{"formula": "MgPdSn", "sg": "F-43m", "case": "wavelength: 633, thickness: 10", "xc": "DFT-PBEsol", "yellowness (b*)": 57, "CIELAB chroma C*_ab": 57, "solar-weighted absorptance of a planar surface [%]": 23, "visible light transmittance of a film 10 nm thick [%]": 72, "hyperbolic bandwidth [eV]": 0.00, "polarised reflectance contrast ΔR at 633 nm [points]": 0}